TPSS predicts that LiTiPdGa (space group F-43m) has a directional harmonic mean hole mass ⟨1/m<sub>h</sub>*⟩⁻¹ of 1.026 m0.
r2SCAN meta-GGA predicts that Cs4Ca2TeS3 (space group Cm) has a directional harmonic mean hole mass ⟨1/m<sub>h</sub>*⟩⁻¹ of 1.397 m0, a highest Gamma-point phonon wavenumber of the calculated cell of 300.4 cm-1 and a mixing energy relative to Cs<sub>2</sub>CaTe<sub>2</sub> and Cs<sub>2</sub>CaS<sub>2</sub> in the Ibam structure of 5.258 meV per atom.